Formula  Symmetry  Case  Theory  V_rel(pair) − ΣV_rel(isolated defects) [Å^3]  Greatest distance moved by a host atom [Å]  Bader charge on F [e]  Minimum F-Ru distance [Å]  Displacement of F from the ideal lattice site [Å]
elemental ruthenium (Ru)  P63/mmc  defect pair formed by two off-centre F-on-Ru substitutionals, 96-site supercell, 2.60 Å apart on lattice sites 4.27 Å apart, 3 shared host neighbours, each F beside 3 Ru  DFT (r2SCAN)  1.0  0.14  -0.68  2.14  0.84